Computed values

HSE06 gives Li on Al's site next to S on N's site in wurtzite AlN [P63mc] (charge 0, spin 1/2, about Cs symmetry, nucleus: Li with 3 N at 1.88 to 2.21 Å and 1 S at 2.17 Å, part of the defect, 2.21 Å from the atom with the most spin) a ⁷Li A-tensor eigenvalue with the smallest absolute value of 3.85 MHz, an intermediate-magnitude principal component of the ⁷Li HFC tensor of -6.07 MHz and a largest-magnitude principal value of the ⁷Li hyperfine tensor of -6.33 MHz.